Formula; Case; Theory; Remark; Thermochemical threshold energy at 0 K [eV]
the gas-phase ion-pair formation e⁻ + NiOBr → NiO⁺ + Br⁻ + e⁻; -; r2SCAN-D4//ωB97X-D3(BJ); not checked against measurements; 9.17
gas-phase dissociative ionization e⁻ + Si(tBu)Cl2 → SiCl2⁺ + tBu + 2 e⁻; -; r2SCAN-D4//ωB97X-D3(BJ); not checked against measurements; 11.02
gas-phase negative ion formation via e⁻ + CF₃CH₂OCF₂CHF₂ → CHF₂CFOCH₂CF₃ + F⁻; parent molecule: 1,1,2,2-tetrafluoroethyl 2,2,2-trifluoroethyl ether; ωB97M-V//ωB97X-D3(BJ); not checked against measurements; 1.93
gas-phase dissociative electron attachment e⁻ + ZrCl2(OiPr) → ZrCl2⁻ + OiPr; -; B2GP-PLYP-D3(BJ)//ωB97X-D3(BJ); not checked against measurements; 4.01
gas-phase dissociative ionization e⁻ + Hf(NMe2)2(NEtMe) → Hf(NMe2)(NEtMe) + NMe2⁺ + 2 e⁻; -; r2SCAN-D4//ωB97X-D3(BJ); "not checked against measurements; a ground state's spin is unsure; the ion is taken intact, though it has a lower isomer"; 12.67
reaction BHFCl(g) + e⁻ → BFCl⁻(g) + H(g); -; ωB97M-V//ωB97X-D3(BJ); not checked against measurements; 3.11
gas-phase dissociative ionization e⁻ + Ga(CH2Ph)Cl2 → Ga(CH2Ph)Cl⁺ + Cl + 2 e⁻; -; B2GP-PLYP-D3(BJ)//ωB97X-D3(BJ); not checked against measurements; 10.99
gas-phase dissociative electron attachment e⁻ + Ru(dmae)2 → Ru(dmae) + dmae⁻; dmae: 2-dimethylaminoethoxo; B2GP-PLYP-D3(BJ)//ωB97X-D3(BJ); "not checked against measurements; a ground state's spin is unsure; spin-contaminated"; 3.56
gas-phase dissociative electron attachment e⁻ + RhMeF2 → RhMeF + F⁻; -; PBE0-D3(BJ)//ωB97X-D3(BJ); not checked against measurements; 0.80
gas-phase dissociative ionization e⁻ + BMe2(CH2tBu) → BMe(CH2tBu) + CH3⁺ + 2 e⁻; -; B2GP-PLYP-D3(BJ)//ωB97X-D3(BJ); not checked against measurements; 13.97
the gas-phase ion-pair formation e⁻ + MgEtCl → MgEt⁺ + Cl⁻ + e⁻; -; PBE0-D3(BJ)//ωB97X-D3(BJ); not checked against measurements; 7.71
the gas-phase dissociative electron attachment e⁻ + InEtCl2 → InCl2 + C2H5⁻; -; ωB97M-V//ωB97X-D3(BJ); not checked against measurements; 2.75
gas-phase ion-pair formation e⁻ + Mo(MeCp)(CO)(NO) → Mo(MeCp)(NO)⁻ + CO⁺ + e⁻; -; B2GP-PLYP-D3(BJ)//ωB97X-D3(BJ); "not checked against measurements; the double hybrid and the other functionals disagree; spin-contaminated"; 15.84
gas-phase ion-pair formation e⁻ + SiMeEt → SiEt⁺ + CH3⁻ + e⁻; -; CCSD(T)//ωB97X-D3(BJ); not checked against measurements; 9.92
dissociative electron attachment to gas-phase AuCl yielding Cl⁻ and Au; -; ωB97M-V//ωB97X-D3(BJ); not checked against measurements; -0.62
gas-phase dissociative ionization e⁻ + IrCp(CO)(NCMe) → IrCp(CO)⁺ + MeCN + 2 e⁻; NCMe: acetonitrile; PBE0-D3(BJ)//ωB97X-D3(BJ); not checked against measurements; 8.67
the gas-phase dissociative ionization e⁻ + Si(nPr)F2 → SiF2 + nPr⁺ (rearranged) + 2 e⁻; -; PBE0-D3(BJ)//ωB97X-D3(BJ); not checked against measurements; 8.97
the gas-phase ion-pair formation e⁻ + InH(OEt) → In(OEt)⁺ + H⁻ + e⁻; -; ωB97M-V//ωB97X-D3(BJ); not checked against measurements; 8.32
gas-phase ion-pair dissociation e⁻ + AuF₂ → AuF⁺ + F⁻ + e⁻; -; r2SCAN-D4//ωB97X-D3(BJ); not checked against measurements; 11.21
gas-phase ion-pair formation e⁻ + InCl3(OMe2) → InCl2(OMe2)⁺ + Cl⁻ + e⁻; -; PBE0-D3(BJ)//ωB97X-D3(BJ); not checked against measurements; 7.31
gas-phase dissociative electron attachment e⁻ + HfCl3(OEt) → HfCl2(OEt)⁻ + Cl; -; r2SCAN-D4//ωB97X-D3(BJ); not checked against measurements; 4.55
the gas-phase dissociative electron attachment e⁻ + InMe(NH2)2 → In(NH2)2⁻ + CH3; -; r2SCAN-D4//ωB97X-D3(BJ); not checked against measurements; 0.70
the gas-phase dissociative ionization e⁻ + Co(SiCl3) → Co + SiCl3⁺ + 2 e⁻; -; r2SCAN-D4//ωB97X-D3(BJ); not checked against measurements; 10.54
gas-phase dissociative electron attachment e⁻ + SnHMe → SnH + CH3⁻; -; PBE0-D3(BJ)//ωB97X-D3(BJ); not checked against measurements; 2.33